Computed values

Formula  Space group  Functional  Remark  Enthalpy of mixing ΔH_mix from the P-3m1 end members VMo2O8 and VRe2O8 [meV atom⁻¹]
VReMoO8  P3m1  DFT-r2SCAN  doubtful: it includes the strain energy of another functional's geometry  -9.384